{"formula": "cobalt substituted on an Mo site at the coincidence interface of tetragonal MoSi₂(110) with Si-terminated 3C-polytype SiC(111)", "case": "A = 0.71 nm² per solute, coincidence lattice of 4:9 surface meshes, azimuthal rotation 0.1°, SiC strained by -2% and -2.3%", "xc": "RPBE", "remark": "not checked against measurements; an idealized interface, with no sites tried inside the SiC", "energy of the solute at its most stable segregation site minus that on a substitutional site in bulk MoSi₂ [eV]": -1.89}
{"formula": "anatase TiO2 with 1 Sc for Ti and 1 Cl for O in 16 formula units", "case": "lowest arrangement found, stress-free, space group Pm, the ideal anatase cell's axes a ≤ b", "xc": "PBEsol on r2SCAN+rVV10 geometries", "remark": "this method missed its lab check", "high-frequency dielectric constant along a": 6.63, "ε^∞_bb": 6.52, "clamped-ion dielectric constant in the c direction": 6.15}
{"formula": "ferroelectric lithium niobate", "sg": "R3c, no. 161", "case": "Cd atom occupying a Li lattice site", "xc": "r2SCAN", "remark": "this charge state isn't settled", "d_min(Cd–O), q = 0 [Å]": 2.14, "off-centre displacement of the Cd atom at charge 0 [Å]": 0.22}
{"formula": "C", "sg": "Fd-3m", "case": "Mg on C's site next to Si on C's site, in its lowest form at each charge", "xc": "r2SCAN", "relaxation volume of the defect with charge -1, electron chemical potential at the VBM [Å³]": 17.0, "relaxation volume for q = -1, E_F at the CBM [Å³]": 16.2, "lowest (most negative or least positive) strain derivative of the formation energy among defect orientations, (001) biaxial tension, charge state -1, Fermi level at the valence band maximum [meV/%]": -882, "(dE_f/dε_∥)_max over orientations, (001) biaxial strain, tension positive, q = -1, E_F = E_VBM [meV/%]": -793, "minimum ∂E_form/∂ε over orientations, uniaxial tension along [110] with lateral relaxation, charge state -1, Fermi level at E_v [meV/%]": -499, "maximum strain derivative of the defect formation energy over orientations, uniaxial tension along [110], charge state -1, Fermi level at the VBM [meV/%]": -284}
{"formula": "SiH₂I₂* → SiH₂I* + I* on the Ni-terminated (100) surface of δ-Ni₂Si (b < a < c setting) with 2.9 PF₃/nm² preadsorbed", "case": "periodic surface cell of 1.05 square nanometres", "xc": "optB88-vdW//rev-vdW-DF2", "remark": "the same calculation in rev-vdW-DF2 missed its lab check on clean surfaces' barriers; the layer rearranges into a higher form than its reference, and a lower one may exist", "activation energy of the reverse reaction from the separately adsorbed products [eV]": 1.02, "transition-state level on the energy profile, with the gas-phase reactant as zero [eV]": -1.97, "ΔΔE_TS (covered − clean, each vs. gas phase) [eV]": 0.28}
{"formula": "trinickel silicide", "sg": "Pm3̄m, no. 221", "case": "Br at a vacancy trap on the Ni sublattice, Br coordinated by 11 Ni and 1 Si, one Si displaced from its lattice site onto the Ni sublattice", "xc": "r2SCAN", "shortest Br-Ni interatomic distance [Å]": 2.37, "shortest Br-Si interatomic distance [Å]": 2.76, "d(Br–V_Si) with the vacancy at the nearest ideal Si site [Å]": 0.23}
{"formula": "amorphous-phase Nb₂O₅", "case": "reaction Nb-O + H2S → Nb-SH + H-O of one molecule with one Nb-O bond, one site picked for a low-lying product, d(Nb–O) = 1.83 Å, ∠Nb–O–Nb = 109°, attacked Nb bound to 5 O, leaving O to 2 Nb", "xc": "r2SCAN+rVV10", "remark": "a learned potential made the glass; the attacked bond doesn't fully break", "ZPE correction to the barrier measured from the separated reactants (free gas and empty glass) [eV]": 0.02}
{"formula": "reaction intermediate of MoOCl₃ + Zn(C₂H₅)₂ → MoO(C₂H₅)Cl₂ + Zn(C₂H₅)Cl (ligand exchange, gas phase)", "case": "doublet, with both the old and the new bonds, off the path", "xc": "r2SCAN-D4//ωB97X-D3(BJ)", "remark": "not checked against measurements", "ΔH_298 with respect to the isolated reactants [kJ/mol]": -62.1}
{"formula": "the reaction SiH3Cl* → SiH2Cl* + H* on Ni/Si-terminated NiSi(111) precovered with 2.6 PF3 per nm²", "case": "1.16 nm² cell", "xc": "harmonic transition-state theory on r2SCAN+rVV10//rev-vdW-DF2", "remark": "the same calculation in rev-vdW-DF2 missed its lab check on clean surfaces' barriers; an adsorbed state may be short-lived", "log10 k_f(200 °C) in s⁻¹": 7.5, "log10 k_f(300 °C) in s⁻¹": 8.3, "log10 k_f(400 °C) in s⁻¹": 8.9}
{"formula": "GaN(101̄0) with each surface Ga terminated by one F and each surface N by one H", "case": "etch step *GaF + *NH + HF(g) + H2O(g) → *GaF-F + *NH-H + H2O(g) (HF splitting its H-F bond over GaF and NH, with H2O as the proton's relay), lateral cell size: 0.99 nm²", "xc": "r2SCAN+rVV10", "product Ga-F bond length (new bond) [Å]": 1.83, "product N-H bond length (new bond) [Å]": 1.03}
{"formula": "GaP (F-43m) with Si on 6.25% of the Ga sites (1.5×10²¹ cm⁻³)", "case": "periodic array of neutral dopants, at the undoped r2SCAN lattice, no spin-orbit coupling", "xc": "HSE06 on r2SCAN geometries", "remark": "not checked against measurements", "number of free electrons per dopant atom": 1, "calculated undoped host band gap [eV]": 2.263}
{"formula": "(Be, Hf)-codoped w-GaN with Be on 16.7% and Hf on 16.7% of cation sites", "case": "zero stress, one Ga₃₂Be₈Hf₈N₄₈ special quasirandom structure (SQS), single-domain", "xc": "r2SCAN+rVV10", "remark": "not checked against measurements", "piezoelectric constant e33 [C m⁻²]": 1.90, "piezoelectric constant e31 [C m⁻²]": -0.52, "piezoelectric constant e15 [C m⁻²]": -0.19, "piezoelectric stress constant e31,f of a clamped thin film [C m⁻²]": -1.34}
{"formula": "4H-silicon carbide", "case": "defect pair of an Al atom occupying a Si lattice site and a C-on-Si antisite defect, global-minimum configuration found for each charge state", "xc": "r2SCAN", "remark": "not checked against measurements", "lowest principal value of the force dipole tensor at defect charge q = 0 (positive when it dilates the crystal) [eV]": -13.6, "intermediate principal elastic dipole component, charge 0 (sign convention: positive = expansive) [eV]": -7.5, "P_1 in the 0 charge state (elastic dipole principal values ordered P_1 ≥ P_2 ≥ P_3, positive for dilatation of the crystal) [eV]": -5.6}
{"formula": "clean iridium (111) surface", "case": "ordered monolayer of the phosphonic acid C11H23O3P (R-PO(OH)2 → RPO3H* + ½ H2, R = undec-10-enyl), 5.24 molecules/nm², 1 per cell", "xc": "BEEF-vdW on rev-vdW-DF2 geometries", "remark": "not checked against measurements", "bare-substrate work function [eV]": 5.72}
{"formula": "wurtzite aluminum nitride", "sg": "P6₃mc, no. 186", "case": "defect pair of a Zn atom occupying an Al lattice site and a Zr atom occupying an Al lattice site, charge -1, spin 1/2, about Cs symmetry, nucleus: Zr with 5 N at 1.99 to 2.70 Å, part of the defect and with the most spin", "xc": "DD-PBE0 on HSE06 geometries", "remark": "hardly checked against measurements for such a metal; the orbital term is left out, and may be large; the isotropic part lacks core polarization", "⁹¹Zr anisotropic hyperfine coupling constant b (A∥ = a + 2b) [MHz]": 19.3}
{"formula": "Ta₅N₆", "sg": "P6₃/mcm, no. 193", "case": "migration of the Na interstitial", "xc": "PBEsol on r2SCAN geometries", "remark": "not checked against measurements; a lower path may be missing; may be a little too low, as the path may rely on the cell's periodic images", "migration barrier within the (001) plane [eV]": 5.31, "E_m (3D), upper bound [eV]": 8.67, "transition-state solution energy of Na, highest saddle, vs. elemental bulk Na [eV]": 5.83}
{"formula": "O₂ adsorbed on fluorinated bixbyite In₂O₃(111) with 10.1 F per nm²", "case": "associative (non-dissociative) adsorption at 0.56 nm⁻²", "xc": "r2SCAN+rVV10", "remark": "one of several forms of this termination", "deformation energy of the surface [eV]": 0.02, "adsorbate contribution to the deformation energy [eV]": 0.00, "interaction energy (E_int) of the distorted fragments, adsorbate and surface [eV]": -0.32, "nonlocal correlation contribution to the adsorption energy (dispersion) [eV]": -0.13, "zero-point vibrational energy difference upon adsorption [eV]": 0.03, "highest harmonic vibrational frequency of the adsorbate [cm^-1]": 1612}
{"formula": "Ta₄N₃", "sg": "I4/mmm, no. 139", "case": "migration of the Au interstitial, rock-salt (B1) derivative with ordered vacancies", "xc": "RPBE on r2SCAN geometries", "remark": "not checked against measurements; a lower path may be missing", "migration barrier within the (001) plane [eV]": 4.00, "E_m (3D), upper bound [eV]": 4.36, "transition-state solution energy of Au, highest saddle, vs. elemental bulk Au [eV]": 9.89}
{"formula": "V_O defect in amorphous In-Ga-Zn oxide, In/Ga/Zn = 2/3/1", "case": "number of atoms: 174, sample index: 4", "xc": "HISS + transition-state theory with r2SCAN prefactors", "remark": "a learned potential made the glass; not checked against measurements; corrected for the glass's own relaxation", "lg(D / cm² s⁻¹) at 100 °C for q = +2": -19.0, "lg(D / cm² s⁻¹) at 200 °C for q = +2": -15.3, "lg(D / cm² s⁻¹) at 300 °C for q = +2": -12.8, "lg(D / cm² s⁻¹) at 400 °C for q = +2": -11.0}
{"formula": "clean rhenium (0001) surface", "case": "ordered monolayer of the carboxylic acid C11H5F17O2 (R-COOH → RCOO* + ½ H2, R = 1H,1H,2H,2H-perfluorodecyl)", "xc": "optB88-vdW on rev-vdW-DF2 geometries", "remark": "not checked against measurements; a small difference, which magnifies errors", "reaction energy per additional molecule as coverage goes from 2.54 to 3.05 nm⁻² (negative if favourable) [eV]": -3.1, "reaction energy per additional molecule as coverage goes from 3.05 to 3.81 nm⁻² (negative if favourable) [eV]": -2.7}
{"formula": "hydroxylated monoclinic HfO₂ (1̄11) facet with 2.3 terminal OH and 2.3 μ-OH groups per nm²", "case": "surface O atom (bonded to 3 Hf, and to B of the adsorbate; 1.1 Å below the adsorbate-free surface's top heavy atom) beside intact adsorbed BH3, adsorbate coverage of 0.76 per nm²", "xc": "HSE06 ΔSCF on r2SCAN+rVV10 geometries", "remark": "its lab check passed, but had no case like this", "O 1s core-level binding energy (CLBE, from the surface's pre-adsorption vacuum level, aligned to one measured peak) [eV]": 536.53, "ΔE_B(O 1s) relative to the substrate line [eV]": 1.34}
{"formula": "P42/nmc-phase ZrO₂ whose cation sites are 6.25% La and whose anion sites are 3.12% H", "case": "no applied stress, one SQS realization with cell contents Zr₃₀La₂O₆₂H₂", "xc": "LDA", "remark": "the same calculation in r2SCAN+rVV10 missed its lab check", "energy relative to the polar o-phase (Pca2_1) [meV per formula unit]": 6.4}
{"formula": "reaction of Ta(OH)₂Cl₃ with H₂O to form Ta(OH)₃Cl₂ and HCl in the gas phase", "xc": "ωB97X-D3(BJ)", "activation entropy ΔS‡ at 298 K and 1 bar for the singlet pathway from isolated reactants [J/(mol K)]": -155.3, "zero-point vibrational energy contribution to the enthalpy of activation from separated reactants along the singlet path [kJ/mol]": -2.8}
{"formula": "bilayer of GaSe-type Ga2SeTe (Se-Ga-Ga-Te from the bottom) on GaSe-type Ga2SeTe (Te-Ga-Ga-Se from the bottom) with its upper layer shifted 5/12 of the cell's long diagonal from AbbA AbbA stacking", "case": "sites lettered from the bottom, anions in capitals, AbbA BccB is at 1/3", "xc": "r2SCAN+rVV10", "remark": "not checked against measurements", "sliding energy measured from the AbbA BccB registry [meV per unit cell]": 10.11, "interlayer spacing d (between the facing atomic planes) [Å]": 3.305, "potential step (top vacuum minus bottom vacuum) [mV]": -6.1}